Calculated properties

| compound | symmetry | system | theory | result |
|---|---|---|---|---|
| Ca2InGaN2 | P4mm, No. 99 | 3 GPa | LDA | density of states within about 0.2 eV of the Fermi level 0.136 states/eV per atom |
| Mg3Ca | Fm-3m, No. 225 | using the Mg3La cell parameters | vdW-DF | density of states within about 0.2 eV of the Fermi level 0.600 states/eV per atom; mean Fermi velocity 6.608 10⁵ m/s |
| AlPd2 | I4/mmm, No. 139 | using the AlAu2 cell parameters | GGA-PBEsol | density of states within about 0.2 eV of the Fermi level 0.441 states/eV per atom; mean Fermi velocity 6.970 10⁵ m/s |
| NbCoMo4 | Cmm2, No. 35 | +1.6% (001) biaxial strain | rVV10 | density of states within about 0.2 eV of the Fermi level 0.779 states/eV per atom |
| Co2NbSi2 | I4/mmm | - | HISS+SOC | density of states within about 0.2 eV of the Fermi level 0.304 states/eV per atom |
| In2PSb | R3m, No. 160 | 1.5 GPa | v2-sregTM | density of states within about 0.2 eV of the Fermi level 0.034 states/eV per atom |
| BaPtGa2 | R-3m, No. 166 | - | HSE12s | density of states within about 0.2 eV of the Fermi level 0.656 states/eV per atom; mean Fermi velocity 5.173 10⁵ m/s |
| Ti2SiC | P4/mmm, No. 123 | uniaxial strain ε = +0.5% along [100] | MS1 | density of states within about 0.2 eV of the Fermi level 0.149 states/eV per atom; energy relative to the unstrained cell 0.236 meV/atom; uniaxial stress, positive in tension 1.229 GPa |